Calculations on a regular Si-Si bond with added H and F near the interface of SiO2 on Si(001) (model 3) (depth in Si = 1.6 Å, relative to interface 1) with DFT-HSE06 (remark: one site in one model; shallow levels aren't counted; its depth differs with its charge) yield an equilibrium charge state for any Fermi level position in the Si gap of 0.00 e.